Computed values

WC predicts that the (0 0 1) surface of monoclinic AgAsO₂ [C2] (t_film = 18.9 Å) has an ionisation energy of 5.17 eV.
WC gives a thin film exposing the (110) face of cadmium selenide (CdSe) (thickness: approx. 9 Å) an ionisation energy of 5.70 eV.
RPBE predicts that the (110) surface of BN [F-43m] (6.4 Å film) has an ionisation energy of 6.40 eV.
HSE06@PBE gives the (1 1 1) surface of antifluorite lithium oxide (t_film = 8.0 Å) an ionisation energy of 5.21 eV.
hybrid DFT (HSE06) gives a sheet of PbGeSe2 (remark: doubtful) an ionisation energy of 5.24 eV.
DFT (LDA) gives the (112̄0) surface of rhombohedral SnGe₄SeTe₄ [R3m] (t_film = 8.4 Å) an ionisation energy of 5.01 eV.
rev-vdW-DF2 gives a sheet of MoSSe [Cm] (3 layers) (remark: doubtful) an ionisation energy of 5.43 eV.
DFT (LDA) gives a freestanding sheet of monoclinic W₂MoS₅Se [Cm] (thickness of 2 layers) (remark: doubtful) an ionisation energy of 5.24 eV.
DFT (PBE) predicts that the (112̄0) surface of trigonal CdZn₃S₂Se₂ [P3m1] (t_film = 10.0 Å) has an ionisation energy of 5.74 eV.
DFT (PBEsol) predicts that the (100) surface of Ga5P2As3 [Imm2] (5.9 Å film) has an ionisation energy of 5.16 eV.
DFT (PBEsol) predicts that the (110) surface of ZnSnSb2 [I-42d] (8.9 Å film) has an ionisation energy of 4.51 eV.
PW91 predicts that the (1 0 0) surface of tetragonal lithium thiophosphate (Li₃PS₄) [I4̄2m] (t_film = 8.3 Å) has an ionisation energy of 5.50 eV.
DFT (PBEsol) gives the (100) surface of KLaHf2O6 [I-42m] (5.7 Å film) an ionisation energy of 5.29 eV.
DFT (PBE) predicts that the (100) surface of Cd2ZnTe3 [Imm2] (6.7 Å film) has an ionisation energy of 5.22 eV.
HSE06@PBE gives the (112̄0) surface of rhombohedral ordered NaCl₀.₅Br₀.₅ [R3̄m] (t_film = 15.9 Å) an ionisation energy of 6.92 eV.
hybrid DFT (HSE06) predicts that the (0 0 1) surface of beta-silver telluride [P2₁/c] (t_film = 11.4 Å) has an ionisation energy of 4.41 eV.